Calculated properties

GGA-PBE gives a L12 Pd3Co(111) slab (8.9 Å film) (remark: doubtful) a density of states within about 0.2 eV of the Fermi energy of 1.499 states/eV per atom.

GGA-PBE predicts that the Hf-Pd compound Hf2Pd in I4/mmm has a density of states within about 0.2 eV of the Fermi energy of 0.596 states/eV per atom and an average vF of 4.819 10⁵ m/s.

GGA-PBEsol gives the (010) surface of HfTiC in Cmmm (11.5 Å film) a density of states within about 0.2 eV of the Fermi energy of 0.682 states/eV per atom.

LDA predicts that a thin (100)-oriented layer of molybdenum oxide (MoO2) (about 9 Å thick, with Se for the outermost O) has a density of states within about 0.2 eV of the Fermi energy of 0.739 states/eV per atom, a spin polarization around the Fermi energy of 6.87 % and a largest atomic spin magnetic moment of 0.889 μ_B.

LDA (VWN) gives niobium sulfide (NbS2) in P63mc a density of states within about 0.2 eV of the Fermi energy of 0.557 states/eV per atom.

GGA-PBE predicts that a CsCl-type AlPt(110) slab (19.7 Å film) has a density of states within about 0.2 eV of the Fermi energy of 0.349 states/eV per atom.

GGA-PBE gives the (10-11) facet of heazlewoodite (Ni3S2) (12.2 Å film) a density of states within about 0.2 eV of the Fermi energy of 0.537 states/eV per atom.

GGA-PBE gives the (11-20) facet of lead silicide (PbSi2) in P3m1 (6.3 Å film) a density of states within about 0.2 eV of the Fermi energy of 0.316 states/eV per atom.

r²SCAN predicts that the (110) facet of Fe-Ni compound Fe3Ni2 in I4/mmm (3.5 Å film) has a density of states within about 0.2 eV of the Fermi energy of 0.943 states/eV per atom, a spin polarization around the Fermi energy of -63.98 % and a largest atomic spin magnetic moment of 3.142 μ_B.

r²SCAN gives a thin (100)-oriented layer of Ni-Pt compound NiPt (about 9 Å thick ({111} on the underlying cubic axes), with Pd for the outermost Pt) a density of states within about 0.2 eV of the Fermi energy of 0.924 states/eV per atom, a spin polarization around the Fermi energy of -68.26 % and a largest atomic spin magnetic moment of 1.066 μ_B.

GGA-PBEsol gives the (010) facet of Ti-Mo compound TiMo in Cmmm (11.7 Å film) a density of states within about 0.2 eV of the Fermi energy of 1.222 states/eV per atom.

GGA-PBEsol gives a Ni2GeSi(010) slab in Pmn21 (16.0 Å film) a density of states within about 0.2 eV of the Fermi energy of 0.449 states/eV per atom.

GGA-PBE gives the (001) surface of WMo2 in Fmmm (13.3 Å film) a density of states within about 0.2 eV of the Fermi energy of 0.765 states/eV per atom.

GGA-PBE gives the (010) surface of FeB-type HfSi in Pnma (7.6 Å film) a density of states within about 0.2 eV of the Fermi energy of 0.482 states/eV per atom.

PBE+D3(BJ) predicts that the (010) facet of Ag-Au compound AgAu2 in Immm (8.2 Å film) has a density of states within about 0.2 eV of the Fermi energy of 0.275 states/eV per atom.

r2SCAN+rVV10 gives the Al-Cu compound Al2Cu in P-3m1 a density of states within about 0.2 eV of the Fermi energy of 0.252 states/eV per atom.